beta-PbO2 in P4_2/mnm, tetragonal, Sn substitutional on Pb, substituted fraction x = 1/8 by MS2 (remark: doubtful: it includes the strain energy of another functional's geometry) → substitutional energy -2.72 eV
(100)-oriented V2WCr3 surface in Cmmm, orthorhombic, 8.3 Å thick film by DFT (PBEsol) → γ_surf 3.36 J m⁻²
Ca3MgPd8 in Cm, monoclinic, neutral antisite Mg on the Pd sublattice (site 3 of 4), 36-atom simulation cell, with respect to the elemental phases by DFT (PBEsol) → defect formation energy -0.12 eV
CoPt2 in I4/mmm, tetragonal, Pd substitutional on Pt, substituted fraction x = 1/18 by PBEsol+DMFT → maximum long-time d-shell magnetic moment in the paramagnetic phase 1.557 μB, largest unscreened (instantaneous) d-shell local moment 1.914 μB
Cu3SbS4 in Pmn2_1, orthorhombic, Te substitutional on Sb, substituted fraction x = 1/4 by DFT (PBEsol) → substitutional energy 0.67 eV
Sr2Rh4PdSb3 in P-4m2 by optB88-vdW → DOS within ~0.4 eV of E_F 0.738 states/eV per atom
rocksalt TaC in Fm-3m, cubic, As substitutional on Ta, substituted fraction x = 1/27 by DFT (r2SCAN) → substitutional energy 5.19 eV
(110)-oriented MgSc2Hf surface in P4/mmm, tetragonal, 11.3 Å thick film by hybrid DFT (HSE06) → calculated energy gap 0.00 eV
Li4Pt3Si in R32, rhombohedral, Sn substitutional on Si, substituted fraction x = 1/4 by DFT (PBEsol) → DOS within ~0.4 eV of E_F 0.269 states/eV per atom
(010)-oriented YPd6Zn5 surface in Cmmm, orthorhombic, 18.5 Å thick film by SOGGA → E_vac − E_F 4.36 eV
(110)-oriented MoNiP surface in Pnma, orthorhombic, 9.2 Å thick film by DFT (PBEsol) → γ_surf 2.20 J m⁻²
sphalerite-type CdTe, Fe substitutional on Cd, substituted fraction x = 1/16 by EV93 → total magnetization of the cell 3.999 μB, largest on-site spin moment 3.281 μB